Formula; System; Method; Remark; Lowest harmonic normal-mode frequency within the band [cm^-1]; Harmonic wavenumber of the highest mode in the band [cm^-1]
Si (001) (2×1 phase, H-capped elsewhere); band of the bend of GeH bonded to Ge and two Si (2 modes per cell) at the reacting site after the step SbH3(g) → SbH2* + H* (at the two atoms of one dimer (bare Ge and bare Ge)), cell area 2.4 nm²; r²SCAN+rVV10; the product may have lower forms; 562; 577
aminated monoclinic HfO2(001), with 3.8 bridging NH2 and 3.8 bridging OH per nm²; "band of the bend of OH bonded to two Hf (the higher in wavenumber of 2 such; 4 modes per cell), cell area 1.1 nm²"; r²SCAN+rVV10; such values missed their lab check in r2SCAN+rVV10; 1213; 1217